Simulation summary

Compound  Space group  Method  Remark  Electron effective mass m* [m_0]
K₂SSe  P6₃mc  r²SCAN+D3(BJ)  -  0.59
CsHgNaS₂  I4̄m2  TASK  -  0.35
Ba₂HfO₆Pt  Fm3̄m  GGA-PBEsol  doubtful  0.46
InO₄ScSr  Cmc2₁  GGA-PBEsol  -  0.42
AgCuIn₂S₂Se₂  P1  r²SCAN  -  0.07
YInO3  Cm  LDA  -  0.32
GeO₈SnZr₂  I4̄  N12  doubtful  0.76
Ge₉Si  R3m  LDA  doubtful  0.11
CaO₅Sr₄  I4/m  r²SCAN+D3(BJ)  doubtful  0.53
HgSSe₂Zn₂  P3m1  r²SCAN+D3(BJ)+SOC  -  0.08
NaLiSe  P4/nmm  mTASK  -  0.44
FH₂KNa₂  Amm2  vdW-DF-cx  -  0.72
B₂BaO₆SrZn  Cm  r²SCAN  -  0.49
CdSeTe₃Zn₃  Amm2  GGA-PBEsol  -  0.08
AsAtS  P2₁/m  r²SCAN  doubtful  0.19
Cd₂HgMgSeTe₃  Cm  AM05  -  0.06